DFT results

EAM (force field) run on FeCoPt [Imm2] finished: shear modulus (Hill average) = 46.74 GPa, Young's modulus (Hill average) = 129.8 GPa, Poisson's ratio (Hill average) = 0.389, longitudinal speed of sound in a polycrystal = 4.255 km/s, transverse speed of sound in a polycrystal = 1.817 km/s, elastic Debye temperature = 266.2 K
PET-OMat-S (machine-learned potential) run on V2Mo3Cr4 [P-3m1] finished: shear modulus (Hill average) = 92.86 GPa, Young's modulus (Hill average) = 245.4 GPa, elastic constant C11 = 347.0 GPa, elastic constant C12 = 161.2 GPa, elastic constant C13 = 179.9 GPa, elastic constant C33 = 328.0 GPa
MACE-MPA-0 (machine-learned potential) run on Ca2CrSbO6 [P21/c] finished: shear modulus (Hill average) = 82.65 GPa, Young's modulus (Hill average) = 209.4 GPa, Poisson's ratio (Hill average) = 0.267, longitudinal speed of sound in a polycrystal = 7.313 km/s, transverse speed of sound in a polycrystal = 4.125 km/s, elastic Debye temperature = 597.3 K
SevenNet-l3i5 (machine-learned potential) run on Na4Ag2SbBi [Amm2] finished: shear modulus (Hill average) = 9.77 GPa, Young's modulus (Hill average) = 25.78 GPa, Poisson's ratio (Hill average) = 0.319, longitudinal speed of sound in a polycrystal = 2.763 km/s, transverse speed of sound in a polycrystal = 1.426 km/s, elastic Debye temperature = 157.3 K
MACE-MPA-0 (machine-learned potential) run on ScHfIr2 [Immm] (remark: doubtful: it relaxed to a cell whose proportions differ from the given one's by over 8%) finished: shear modulus (Hill average) = 30.14 GPa, Young's modulus (Hill average) = 85.42 GPa, elastic constant C11 = 178.8 GPa, elastic constant C12 = 167.6 GPa, elastic constant C44 = 75.89 GPa, Poisson's ratio (Hill average) = 0.417
PET-OMAD-S (machine-learned potential) run on Pb3SnS3Se [R3m] finished: shear modulus (Hill average) = 24.35 GPa, Young's modulus (Hill average) = 63.30 GPa, elastic constant C11 = 84.66 GPa, elastic constant C12 = 28.41 GPa, elastic constant C13 = 45.07 GPa, elastic constant C33 = 67.83 GPa
PET-OMat-S (machine-learned potential) run on ordered Mg0.25Cd0.5Hg0.25Te [R3m] finished: shear modulus (Hill average) = 12.88 GPa, Young's modulus (Hill average) = 34.30 GPa, elastic constant C11 = 55.23 GPa, elastic constant C12 = 25.60 GPa, elastic constant C13 = 21.58 GPa, elastic constant C33 = 57.69 GPa
r²SCAN run on RbScGaF7 [Amm2] finished: shear modulus (Hill average) = 37.81 GPa, Young's modulus (Hill average) = 99.84 GPa, Poisson's ratio (Hill average) = 0.320, longitudinal speed of sound in a polycrystal = 5.901 km/s, transverse speed of sound in a polycrystal = 3.035 km/s, elastic Debye temperature = 425.2 K
PET-MAD-S 1.6 (machine-learned potential) run on Cu7Au [P-6m2] finished: shear modulus (Hill average) = 46.86 GPa, Young's modulus (Hill average) = 126.1 GPa, highest zone-centre vibration of the computed cell = 237.1 cm⁻¹, energy of mixing from Cu and Au in the P63/mmc structure = 1.594 meV/atom, Poisson's ratio (Hill average) = 0.346, longitudinal speed of sound in a polycrystal = 4.294 km/s
HSE06+D3 run on PNF2 [Cmc21] finished: shear modulus (Hill average) = 7.82 GPa, Young's modulus (Hill average) = 19.94 GPa, Poisson's ratio (Hill average) = 0.275
GGA-PBEsol run on Sc7Ga5Ge6O30 [P1] finished: shear modulus (Hill average) = 60.33 GPa, Young's modulus (Hill average) = 160.0 GPa, highest zone-centre vibration of the computed cell = 842.3 cm⁻¹, energy of mixing from Sc2GeO5 and Ga2GeO5 in the C2/c structure = 23.27 meV/atom, Poisson's ratio (Hill average) = 0.326, longitudinal speed of sound in a polycrystal = 7.159 km/s
PET-OMAD-S+D3(BJ) (machine-learned potential) run on MgCaO2 [Pmmn] finished: shear modulus (Hill average) = 99.71 GPa, Young's modulus (Hill average) = 241.0 GPa, Poisson's ratio (Hill average) = 0.208, longitudinal speed of sound in a polycrystal = 8.685 km/s, transverse speed of sound in a polycrystal = 5.272 km/s, elastic Debye temperature = 776.3 K
PET-OMat-S (machine-learned potential) run on ordered Sc2Te0.5Se0.5 [Cmcm] finished: shear modulus (Hill average) = 38.78 GPa, Young's modulus (Hill average) = 98.66 GPa, highest zone-centre vibration of the computed cell = 291.9 cm⁻¹, energy of mixing from Sc2Te and Sc2Se in the I4/mmm structure = 24.34 meV/atom, Poisson's ratio (Hill average) = 0.272, longitudinal speed of sound in a polycrystal = 4.974 km/s
r2SCAN+D3(BJ) run on HfH2S2 [C2/m] finished: shear modulus (Hill average) = 14.51 GPa, Young's modulus (Hill average) = 35.13 GPa, Poisson's ratio (Hill average) = 0.211
GGA-PBEsol run on Sc3Rh2Ag [P4/mmm] finished: shear modulus (Hill average) = 41.41 GPa, Young's modulus (Hill average) = 111.5 GPa, elastic constant C11 = 176.1 GPa, elastic constant C12 = 104.3 GPa, elastic constant C13 = 96.74 GPa, elastic constant C33 = 148.8 GPa
MACE-MPA-0 (machine-learned potential) run on Mg4Pt5Cu [P4/mmm] finished: shear modulus (Hill average) = 53.09 GPa, Young's modulus (Hill average) = 140.0 GPa, elastic constant C11 = 214.7 GPa, elastic constant C12 = 77.22 GPa, elastic constant C13 = 114.3 GPa, elastic constant C33 = 134.0 GPa
PET-MAD-S 1.6+D3(BJ) (machine-learned potential) run on ordered Ba0.25Sr0.75PtTe [C2/m] finished: shear modulus (Hill average) = 29.30 GPa, Young's modulus (Hill average) = 76.73 GPa, highest zone-centre vibration of the computed cell = 191.1 cm⁻¹, energy of mixing from BaPtTe and SrPtTe in the P63/mmc structure = 4.802 meV/atom, Poisson's ratio (Hill average) = 0.309, longitudinal speed of sound in a polycrystal = 3.486 km/s
PET-MAD-S 1.6+D3(BJ) (machine-learned potential) run on Rb3AuI2 [I4/mmm] finished: shear modulus (Hill average) = 5.89 GPa, Young's modulus (Hill average) = 15.03 GPa, elastic constant C11 = 19.47 GPa, elastic constant C12 = 13.13 GPa, elastic constant C13 = 1.01 GPa, elastic constant C33 = 31.30 GPa
SevenNet-l3i5 (machine-learned potential) run on RuCo2Cu2Al5 [Amm2] finished: shear modulus (Hill average) = 47.42 GPa, Young's modulus (Hill average) = 129.8 GPa, highest zone-centre vibration of the computed cell = 354.4 cm⁻¹, Poisson's ratio (Hill average) = 0.369, longitudinal speed of sound in a polycrystal = 6.025 km/s, transverse speed of sound in a polycrystal = 2.744 km/s
PET-MAD-S 1.6 (machine-learned potential) run on PtPd3As [C2/m] finished: shear modulus (Hill average) = 46.56 GPa, Young's modulus (Hill average) = 127.2 GPa, highest zone-centre vibration of the computed cell = 236.5 cm⁻¹, Poisson's ratio (Hill average) = 0.365, longitudinal speed of sound in a polycrystal = 4.244 km/s, transverse speed of sound in a polycrystal = 1.954 km/s
r²SCAN run on ordered Cs0.5Rb0.5Ag3Te2 [C2/m] finished: shear modulus (Hill average) = 6.83 GPa, Young's modulus (Hill average) = 17.24 GPa, Poisson's ratio (Hill average) = 0.262, longitudinal speed of sound in a polycrystal = 2.054 km/s, transverse speed of sound in a polycrystal = 1.167 km/s, elastic Debye temperature = 114.9 K
SevenNet-l3i5 (machine-learned potential) run on ordered SrCuSb0.75As0.25 [I4mm] finished: shear modulus (Hill average) = 16.29 GPa, Young's modulus (Hill average) = 41.90 GPa, highest zone-centre vibration of the computed cell = 150.4 cm⁻¹, energy of mixing from SrCuAs and SrCuSb in the P4/nmm structure = 7.225 meV/atom, Poisson's ratio (Hill average) = 0.286, longitudinal speed of sound in a polycrystal = 3.096 km/s
PET-OMAD-S (machine-learned potential) run on Mg3SbAs5 [Cc] finished: shear modulus (Hill average) = 27.01 GPa, Young's modulus (Hill average) = 69.19 GPa, highest zone-centre vibration of the computed cell = 297.4 cm⁻¹, energy of mixing from MgSb2 and MgAs2 in the Cmce structure = 15.35 meV/atom, Poisson's ratio (Hill average) = 0.281, longitudinal speed of sound in a polycrystal = 4.337 km/s
PET-OMat-S+D3(BJ) (machine-learned potential) run on InGa3Al6As6Sb4 [C2] finished: shear modulus (Hill average) = 31.61 GPa, Young's modulus (Hill average) = 80.71 GPa, highest zone-centre vibration of the computed cell = 361.0 cm⁻¹, energy of mixing from Ga2Al3As3Sb2 and In2Al3As3Sb2 in the I-4m2 structure = 0.761 meV/atom, Poisson's ratio (Hill average) = 0.277, Vickers hardness (empirical estimate) = 4.773 GPa